Calculated properties

Q: What does r²SCAN give for a hydrogen interstitial (H_{i}) in LaTh3Al8 [Pmmn]?
A: The binding energy of a single interstitial H atom is 0.99 eV, the V(host + one H atom) − V(host) is 1.8 Å^3 and the Δμ_tot of the cell upon incorporation of a single H atom is -0.72 μB.

Q: What does HSE06 give for Bi16O7SF32 [P1]?
A: The theoretical band gap is 4.9 eV.